crystal & case & functional & remark & d(Ir–Cl) at the transition state for the bond being cleaved [Å] & net Bader charge of the adsorbate at the transition state [e] & change in forward activation energy on including zero-point energy [eV] \\
\hline
IrCl(CO)3* → Ir(CO)3* + Cl* on Ir(111) precovered with 6.8 Cl/nm² & 1.03 nm² cell & rev-vdW-DF2 & the barrier may be too high, as the path starts above the reactants' lowest state; the saddle has no imaginary mode on a rigid slab & 3.47 & -0.20 & 0.00 \\